Computed values

SnZnAsP (space group R3m, No. 160)
functional: r2SCAN + spin-orbit coupling
valence-band spin splitting: 0.00 meV
SOC-induced conduction-band spin splitting: 19 meV
linear spin-splitting coefficient of the conduction band: 1.2 eV Å

UPa3N7 (space group Cmcm, No. 63)
functional: r2SCAN + spin-orbit coupling
valence-band spin splitting: 0.00 meV
k-linear spin-splitting coefficient of the valence band: 0.00 eV Å
SOC-induced conduction-band spin splitting: 0.00 meV
linear spin-splitting coefficient of the conduction band: 0.00 eV Å

C21H36O8 (space group P1, No. 1)
functional: r2SCAN + spin-orbit coupling
valence-band spin splitting: 0.00 meV
SOC-induced conduction-band spin splitting: 0.00 meV

InCdNaF6 (space group P4_2nm, No. 102)
functional: r2SCAN + spin-orbit coupling
valence-band spin splitting: 1 meV
SOC-induced conduction-band spin splitting: 0.00 meV

AsTe (space group C2, No. 5)
functional: r2SCAN + spin-orbit coupling
valence-band spin splitting: 33 meV
k-linear spin-splitting coefficient of the valence band: 0.28 eV Å
SOC-induced conduction-band spin splitting: 130 meV

HfTe5 (space group Cm, No. 8)
functional: r2SCAN + spin-orbit coupling
valence-band spin splitting: 190 meV
k-linear spin-splitting coefficient of the valence band: 3.2 eV Å
SOC-induced conduction-band spin splitting: 96 meV
linear spin-splitting coefficient of the conduction band: 2.1 eV Å

LiRb5O2Se (space group P4/mmm, No. 123)
functional: r2SCAN + spin-orbit coupling
valence-band spin splitting: 0.00 meV
k-linear spin-splitting coefficient of the valence band: 0.00 eV Å
SOC-induced conduction-band spin splitting: 0.00 meV
linear spin-splitting coefficient of the conduction band: 0.00 eV Å

WCaSrBaO6 (space group Cm, No. 8)
functional: r2SCAN + spin-orbit coupling
valence-band spin splitting: 0.00 meV
SOC-induced conduction-band spin splitting: 0.00 meV
linear spin-splitting coefficient of the conduction band: 0.09 eV Å

Bi3Sr2BaNa3 (space group Amm2, No. 38)
functional: r2SCAN + spin-orbit coupling
valence-band spin splitting: 0.00 meV
k-linear spin-splitting coefficient of the valence band: 0.33 eV Å
SOC-induced conduction-band spin splitting: 0.00 meV
linear spin-splitting coefficient of the conduction band: 0.13 eV Å

BeAs2 (space group P2_1/c, No. 14)
functional: r2SCAN + spin-orbit coupling
valence-band spin splitting: 0.00 meV
k-linear spin-splitting coefficient of the valence band: 0.00 eV Å
SOC-induced conduction-band spin splitting: 0.00 meV
linear spin-splitting coefficient of the conduction band: 0.00 eV Å

MgBa2F6 (space group P2_1/c, No. 14)
functional: r2SCAN + spin-orbit coupling
valence-band spin splitting: 0.00 meV
k-linear spin-splitting coefficient of the valence band: 0.00 eV Å
SOC-induced conduction-band spin splitting: 0.00 meV
linear spin-splitting coefficient of the conduction band: 0.00 eV Å

C10H10N2O8 (space group P-1, No. 2)
functional: r2SCAN + spin-orbit coupling
valence-band spin splitting: 0.00 meV
k-linear spin-splitting coefficient of the valence band: 0.00 eV Å
SOC-induced conduction-band spin splitting: 0.00 meV
linear spin-splitting coefficient of the conduction band: 0.00 eV Å

HfMgN2 (space group R-3m, No. 166)
functional: r2SCAN + spin-orbit coupling
valence-band spin splitting: 0.00 meV
k-linear spin-splitting coefficient of the valence band: 0.00 eV Å
SOC-induced conduction-band spin splitting: 0.00 meV
linear spin-splitting coefficient of the conduction band: 0.00 eV Å

ScAg2TlF6 (space group R-3, No. 148)
functional: r2SCAN + spin-orbit coupling
valence-band spin splitting: 0.00 meV
k-linear spin-splitting coefficient of the valence band: 0.00 eV Å
SOC-induced conduction-band spin splitting: 0.00 meV
linear spin-splitting coefficient of the conduction band: 0.00 eV Å

Zn2SrTl3F9 (space group P-3m1, No. 164)
functional: r2SCAN + spin-orbit coupling
valence-band spin splitting: 0.00 meV
k-linear spin-splitting coefficient of the valence band: 0.00 eV Å
SOC-induced conduction-band spin splitting: 0.00 meV
linear spin-splitting coefficient of the conduction band: 0.00 eV Å

KLiSeO3·2H2O (space group P1, No. 1)
functional: r2SCAN + spin-orbit coupling
valence-band spin splitting: 1 meV
SOC-induced conduction-band spin splitting: 10 meV
linear spin-splitting coefficient of the conduction band: 0.11 eV Å

Cs4GeCl6 (space group R-3c, No. 167)
functional: r2SCAN + spin-orbit coupling
valence-band spin splitting: 0.00 meV
k-linear spin-splitting coefficient of the valence band: 0.00 eV Å
SOC-induced conduction-band spin splitting: 0.00 meV
linear spin-splitting coefficient of the conduction band: 0.00 eV Å

CH3OSCl (space group P2_1/c, No. 14)
functional: r2SCAN + spin-orbit coupling
valence-band spin splitting: 0.00 meV
k-linear spin-splitting coefficient of the valence band: 0.00 eV Å
SOC-induced conduction-band spin splitting: 0.00 meV
linear spin-splitting coefficient of the conduction band: 0.00 eV Å

NaKSO4 (space group P-3m1, No. 164)
functional: r2SCAN + spin-orbit coupling
valence-band spin splitting: 0.00 meV
k-linear spin-splitting coefficient of the valence band: 0.00 eV Å
SOC-induced conduction-band spin splitting: 0.00 meV
linear spin-splitting coefficient of the conduction band: 0.00 eV Å

Al2MgO4 (space group P3m1, No. 156)
functional: r2SCAN + spin-orbit coupling
valence-band spin splitting: 0.00 meV
SOC-induced conduction-band spin splitting: 0.00 meV

ThRa2S4 (space group Pbam, No. 55)
functional: r2SCAN + spin-orbit coupling
valence-band spin splitting: 0.00 meV
k-linear spin-splitting coefficient of the valence band: 0.00 eV Å
SOC-induced conduction-band spin splitting: 0.00 meV
linear spin-splitting coefficient of the conduction band: 0.00 eV Å

ScAgRa2O4 (space group P4/mmm, No. 123)
functional: r2SCAN + spin-orbit coupling
valence-band spin splitting: 0.00 meV
k-linear spin-splitting coefficient of the valence band: 0.00 eV Å
SOC-induced conduction-band spin splitting: 0.00 meV
linear spin-splitting coefficient of the conduction band: 0.00 eV Å

SnTaP3O12 (space group R3c, No. 161)
functional: r2SCAN + spin-orbit coupling
valence-band spin splitting: 0.00 meV
SOC-induced conduction-band spin splitting: 0.00 meV
linear spin-splitting coefficient of the conduction band: 0.07 eV Å

SnK2AsH (space group P2_1/m, No. 11)
functional: r2SCAN + spin-orbit coupling
valence-band spin splitting: 0.00 meV
k-linear spin-splitting coefficient of the valence band: 0.00 eV Å
SOC-induced conduction-band spin splitting: 0.00 meV
linear spin-splitting coefficient of the conduction band: 0.00 eV Å